Calculated properties

[r2SCAN on HSE06 geometries] alpha-Al2O3 [#167], (Ga(Al) + Ga(Al)) complex, charge +1, spin 1/2, about C1 symmetry, nucleus: Al with 6 O at 1.84 to 1.96 Å, 1.91 Å from the atom with the most spin (remark: the isotropic part lacks core polarization): a_iso(²⁷Al) = -14.3 MHz, ²⁷Al anisotropic hyperfine constant b (A∥ = a + 2b) = 0.68 MHz
[HSE] wurtzite AlN [P63mc], Si on Al's site next to Ti on Al's site, charge -1, spin 3/2, about C1 symmetry, nucleus: Al with 4 N at 1.85 to 1.91 Å, 5.24 Å from the atom with the most spin (remark: the isotropic part lacks core polarization): a_iso(²⁷Al) = 18.0 MHz, ²⁷Al anisotropic hyperfine constant b (A∥ = a + 2b) = 0.82 MHz